formula  space group  case  functional  remark  ΔEf [eV]
strontium tin sulfide SrSnS3  Cmcm, No. 63  Sr_i^{0} center, relative to the pure elements, supercell of 30 atoms  DFT-HSE06  doubtful: it includes the strain energy of another functional's geometry  0.46
Al7P2As5  Cm  neutral As vacancy (site 4 of 5), 42-atom cell, from the pure elements  DFT-r2SCAN  -  4.49
SnGe6STe6  Cm, No. 8  V_Ge^{0} center (site 3 of 6), relative to the pure elements, supercell of 42 atoms  DFT (LDA)  doubtful: it includes the strain energy of another functional's geometry  0.96
InGa3ScAlN6  R3, No. 146  V_N^{0} center (next to 3 Ga and 1 Sc), relative to the pure elements, supercell of 24 atoms  DFT (LDA)  doubtful: it includes the strain energy of another functional's geometry  3.79
Sr-Pd-Ga compound Sr3PdGa3  P-1, No. 2  V_Pd^{0} center, relative to the pure elements, supercell of 28 atoms  PET-MAD-S 1.6 (machine-learned potential)  -  2.11
Sc-Nb-Pd compound ScNbPd14  P4/mmm, No. 123  V_Pd^{0} center (site 1 of 5), relative to the pure elements, supercell of 32 atoms  DFT-r2SCAN  -  1.41
KMg2Cd2As3  R-3m  neutral As vacancy (4-fold site), 32-atom cell, from the pure elements  PET-OMat-S (machine-learned potential)  -  1.71
GaAlNP  P3m1, No. 156  V_Ga^{0} center, relative to the pure elements, supercell of 36 atoms  DFT-PBEsol  -  2.86
Y-Hf-Rh compound YHf2Rh3  P4/mmm, No. 123  Rh_Hf^{0} center, relative to the pure elements, supercell of 24 atoms  PET-MAD-S 1.6 (machine-learned potential)  -  1.42
InGa5P4As2  Pm, No. 6  V_Ga^{0} center (site 1 of 5), relative to the pure elements, supercell of 24 atoms  DFT-HSE06  doubtful: it includes the strain energy of another functional's geometry  4.81
Zr6B2CS3  P-1, No. 2  H_i^{0} center, relative to the pure elements, supercell of 36 atoms  r2SCAN+SOC  doubtful: it includes the strain energy of another functional's geometry  0.23
Sc2Ir5B2Si  P4/mbm, No. 127  V_B^{0} center, relative to the pure elements, supercell of 40 atoms  r2SCAN+SOC  doubtful: it includes the strain energy of another functional's geometry  0.54
potassium silver copper fluoride K2AgCuF6  I4/mmm, No. 139  Cu_i^{0} center, relative to the pure elements, supercell of 30 atoms  DFT-HSE06  doubtful: it includes the strain energy of another functional's geometry  -0.10
zinc chromium gallium selenide Zn2Cr3GaSe8  R-3m, No. 166  V_Se^{0} center (next to 3 Cr and 1 Zn), relative to the pure elements, supercell of 28 atoms  DFT-r2SCAN  not the ground state  3.08
cobalt aluminum silicide CoAl6Si2  P31m, No. 157  V_Si^{0} center, relative to the pure elements, supercell of 27 atoms  r2SCAN+rVV10  doubtful: it includes the strain energy of another functional's geometry  1.42
Zn3AsBr2I  Pm, No. 6  V_Zn^{0} center (next to 1 As and 3 Br), relative to the pure elements, supercell of 28 atoms  DFT-r2SCAN  -  2.47
Ca3Cu2Zn2P4  P-3m1  neutral P vacancy (3-fold site), 33-atom cell, from the pure elements  DFT-HSE06  doubtful: it includes the strain energy of another functional's geometry  4.46
ordered IrGa0.75Al0.25  P4/mmm, No. 123  H_i^{0} center, relative to the pure elements, supercell of 32 atoms  DFT-r2SCAN  -  1.15
Ru  R-3m, No. 166  V_Ru^{0} center (site 2 of 2), relative to the pure elements, supercell of 36 atoms  PET-OMAD-S (machine-learned potential)  -  2.85
zinc bismuth oxide ZnBi2O6  P-31m, No. 162  Bi_i^{0} center, relative to the pure elements, supercell of 27 atoms  DFT-PBEsol  doubtful: the cells may differ in a second way, such as a distortion that only some of them made, so their differences needn't come from the stated change  -3.44
Hg6SeTe5  P2, No. 3  Te_Hg^{0} center (site 2 of 4), relative to the pure elements, supercell of 24 atoms  DFT-r2SCAN  -  1.53
Hf4GaAsN2  P-6m2, No. 187  Ga_Hf^{0} center (site 2 of 2), relative to the pure elements, supercell of 32 atoms  DFT-PBEsol  -  3.16
SnGe3Si10  R3m  neutral Si vacancy (site 4 of 10), 42-atom cell, from the pure elements  DFT-HSE06  doubtful: it includes the strain energy of another functional's geometry  1.29
Mo-Co-Al compound MoCo6Al  P-6m2, No. 187  Mo_Co^{0} center (site 2 of 2), relative to the pure elements, supercell of 24 atoms  PET-OMat-S (machine-learned potential)  -  0.80
ordered Cd0.5Zn0.5S  P-4m2, No. 115  O_i^{0} center, relative to the pure elements, supercell of 32 atoms  DFT-r2SCAN  -  0.24
InGa2P2Sb  Cm, No. 8  V_P^{0} center (next to 2 Ga and 2 In), relative to the pure elements, supercell of 36 atoms  PET-OMAD-S (machine-learned potential)  -  2.45
Ca-Au compound CaAu2  Imma, No. 74  Au_i^{0} center, 24-atom supercell, Ca-rich conditions  DFT-r2SCAN  -  1.77
La6As2P3Se  P-1, No. 2  V_P^{0} center (site 1 of 2), relative to the pure elements, supercell of 36 atoms  PET-OMat-S (machine-learned potential)  -  3.57
Fe-Pt-Al compound Fe2Pt3Al  Cmmm, No. 65  V_Al^{0} center, relative to the pure elements, supercell of 36 atoms  DFT-r2SCAN  doubtful: it includes the strain energy of another functional's geometry  1.80
gallium aluminum nitride GaAl2N3  I-4m2, No. 119  V_N^{0} center (next to 4 Al), relative to the pure elements, supercell of 54 atoms  DFT (LDA)  doubtful: it includes the strain energy of another functional's geometry  6.29
BaH2O7Br2  C2/c, No. 15  Ar_i^{0} center, relative to the pure elements, supercell of 24 atoms  DFT-r2SCAN  -  1.01
Li9NS3  Pm-3m, No. 221  He_i^{0} center, relative to the pure elements, supercell of 52 atoms  DFT-r2SCAN  -  0.79